Computed values

With r2SCAN+rVV10, we obtain for Li₃PoO₃(OH) (P2₁/m) a conduction-band mass along the layers of 1.5 m_0, an electron density-of-states effective mass of 2.7 m_0, a NC (300 K) of 1.1e+20 cm⁻³, a gap to the next-higher conduction band of 0.08 eV, an effective mass of a hole (m*h) of 2.4 m_0 and an in-plane hole effective mass of 4.0 m_0.
Calculations on Ca₄Ru₂O₉ (P2₁/c) with r2SCAN shifted to the HSE06 gap yield a calculated absorption onset relative to the band gap of 0.16 eV, an optical absorption edge at 10 μm⁻¹ (direct transitions only) of 2.90 eV, a direct contribution to the absorption coefficient at 589 nm of 0.00 per μm and a limiting efficiency of a 0.5-micrometre-thick solar cell based on the direct absorption spectrum of 8.4 %.
Calculations on ZrVO₄ (Cmmm) with r2SCAN+U shifted to the HSE06 gap yield a n(0) of 2.31, an electronic contribution to the dielectric constant of 5.31, a 589 nm refractive index of 2.40, a long-wavelength Δn of 0.165, a birefringence at a wavelength of 589 nm of 0.193 and a νd of 17.
With r2SCAN meta-GGA, we obtain for Mn₂CrGeSe₆ (R3) a second-order elastic constant C15 of -1.9 GPa.
Calculations on La₂Cu₃Au₂ (C2/m) with r2SCAN meta-GGA yield a R at λ = 450 nm of 45 %, a R at λ = 550 nm of 54 %, a R at λ = 633 nm of 63 % and a R at λ = 650 nm of 64 %.
With r2SCAN meta-GGA, we obtain for Li₂CdSnS₄ (Pmn2₁) a second-order elastic constant C11 of 76.2 GPa, a second-order elastic constant C12 of 29.5 GPa, a second-order elastic constant C13 of 25.3 GPa, a second-order elastic constant C22 of 54.6 GPa, a second-order elastic constant C23 of 23.5 GPa and a second-order elastic constant C33 of 71.3 GPa.
With r2SCAN meta-GGA, we obtain for CaAgScSe₃ (Cmcm) a ΔEf of -1.53 eV atom⁻¹.
With r2SCAN meta-GGA, we obtain for AgAuZn2 (Fm-3m) an unscreened plasma frequency of 9.28 eV, a Fermi-surface rms average of vF of 14.9 ×10⁵ m/s and a ρ0λ product of 8.54 ×10⁻¹⁶ Ω m².
Calculations on RhV2Se4 (C2/m) with r2SCAN meta-GGA yield a mean atomic spin moment of vanadium including its induced spin density of 2.09 μ_B.
Calculations on C₅H₆CdCl₃N₃O₂ (C2/c) with r2SCAN+rVV10 yield an average Bader volume of Cd of 16.1 Å^3, an average Bader volume of C of 9.3 Å^3, an average Bader volume of O of 17.8 Å^3, an average Bader volume of N of 12.6 Å^3, an average Bader volume of H of 4.2 Å^3 and an average Bader volume of Cl of 31.3 Å^3.
With r2SCAN+U, we obtain for LiCuRhF₆ (C2/c) a magnetic moment of 0.00 Bohr magnetons per atom.
With r2SCAN meta-GGA, we obtain for SrLaAu₂ (P4/mmm) a nearest-neighbour La–Au distance of 3.27 angstrom and a nearest-neighbour Sr–Au distance of 3.27 angstrom.
Calculations on trigonal V₆C₅ with r2SCAN meta-GGA yield a DOS at EF of 0.51 per eV per atom.
With HSE06 hybrid DFT, we obtain for Al₃CrO₆ (R3) a calculated energy band gap of 5.62 eV.
Calculations on Mn3NiRh2As3 (Amm2) with r2SCAN meta-GGA yield an average Bader volume of Mn of 11.2 Å^3, an average Bader volume of Ni of 12.0 Å^3, an average Bader volume of Rh of 16.8 Å^3 and an average Bader volume of As of 17.3 Å^3.
With r2SCAN+rVV10, we obtain for Y2PtSb (Amm2) an unscreened plasma energy of the conduction electrons of 3.23 eV, a smallest principal Drude plasma energy ħω_p of 2.31 eV, a lowest plasmon energy of 13.71 eV, a total solar absorptance of an opaque surface of 54 %, a luminous transmittance of a 10 nm thick film of 27 % and a width of the hyperbolic region of 0.07 eV.